[HSE06, with a whole hole] baryte (barium sulfate), element: O, hole: whole: energy of the first inflection in the oxygen K-edge XANES calculated with HSE06 = 534.7 eV, O K-edge first-peak energy (HSE06) = 537.2 eV, HSE06 σ_abs at the first O K-edge XAS peak = 1.895 Mb, position of the oxygen K-edge absorption maximum calculated with HSE06 = 537.2 eV